Simulation summary

Formula & Case & Functional & Remark & Energy with respect to AbA BcA stacking [meV per unit cell] & Interlayer distance between facing atomic planes [angstrom] & Change in electrostatic potential from the bottom vacuum to the top vacuum [mV] & Interlayer shear mode of rigid layers [1/cm] & ω_LBM (rigid layers) [1/cm] & Δne transferred from the lower to the upper layer [×10¹² cm⁻²] \\
\hline
a parallel bilayer of MgCl2 on H-MoTe2 in AbA CaB stacking & sites lettered from the bottom, anions in capitals, strained to a common lattice & r2SCAN+rVV10 & not checked against measurements & 7.27 & 3.506 & 161.8 & 14.1 & 32.7 & -3.65 \\